Calculated properties

When a pair made of B on the Ga site and a Ga monovacancy in alpha-GaN (charge -2, spin 1/2, about C1 symmetry, nucleus: Ga with 4 N at 1.92 to 2.00 Å, 3.26 Å from the atom with the most spin) is calculated with PBEsol on HSE06 geometries (remark: the isotropic part lacks core polarization), the isotropic hf interaction constant a of ⁶⁹Ga is -4.98 MHz and the Ga-69 dipolar hyperfine constant A_dip (A∥ = A_iso + 2A_dip) is 0.49 MHz.